With r2SCAN, we obtain for CaLaAg2 (P4/mmm) a product of resistivity and electron mean free path along the least favourable axis of 17.6 ×10⁻¹⁶ Ω m².
With r2SCAN, we obtain for Ba2LuCu3O7 (Pmmm) a product of resistivity and electron mean free path along the least favourable axis of 333 ×10⁻¹⁶ Ω m².
With r2SCAN, we obtain for Mg6RhAg5 (Immm) a product of resistivity and electron mean free path along the least favourable axis of 13.8 ×10⁻¹⁶ Ω m².
Calculations on V4MoRu3 (Pmmm) with r2SCAN yield a product of resistivity and electron mean free path along the least favourable axis of 12.6 ×10⁻¹⁶ Ω m² and a transport spin polarization P_t of 13 %.
Calculations on TiVRh6 (P4/mmm) with r2SCAN yield a product of resistivity and electron mean free path along the least favourable axis of 10.5 ×10⁻¹⁶ Ω m².
With r2SCAN, we obtain for Cr4Mn2Ga3C3 (C2/c) a product of resistivity and electron mean free path along the least favourable axis of 156 ×10⁻¹⁶ Ω m².
With r2SCAN, we obtain for Y2ScPt7P3 (I-4m2) a product of resistivity and electron mean free path along the least favourable axis of 65.5 ×10⁻¹⁶ Ω m².
With r2SCAN, we obtain for Y2ScRu3 (Cmmm) a product of resistivity and electron mean free path along the least favourable axis of 9.30 ×10⁻¹⁶ Ω m².
Calculations on gadolinium nickel borocarbide (GdNi2B2C) (I4/mmm) with r2SCAN yield a product of resistivity and electron mean free path along the least favourable axis of 13.9 ×10⁻¹⁶ Ω m² and a transport spin polarization P_t of 21 %.
Calculations on CuTa2S6 (C2/m) with r2SCAN+rVV10 yield a product of resistivity and electron mean free path along the least favourable axis of 177 ×10⁻¹⁶ Ω m².
With r2SCAN, we obtain for FeNi14Zn (Amm2) a product of resistivity and electron mean free path along the least favourable axis of 11.8 ×10⁻¹⁶ Ω m² and a transport spin polarization P_t of 71 %.
Calculations on ScRh3B4 (P63/m) with r2SCAN yield a product of resistivity and electron mean free path along the least favourable axis of 81.0 ×10⁻¹⁶ Ω m².
Calculations on Ca2Fe2CP2 (C2/m) with r2SCAN yield a product of resistivity and electron mean free path along the least favourable axis of 318 ×10⁻¹⁶ Ω m².
With r2SCAN, we obtain for SrIrIn5 (P4/mmm) a product of resistivity and electron mean free path along the least favourable axis of 25.7 ×10⁻¹⁶ Ω m².
Calculations on HfAgIn2 (P4/mmm) with r2SCAN yield a product of resistivity and electron mean free path along the least favourable axis of 19.4 ×10⁻¹⁶ Ω m².
With r2SCAN, we obtain for BaMg2Ir (Cmcm) a product of resistivity and electron mean free path along the least favourable axis of 22.6 ×10⁻¹⁶ Ω m².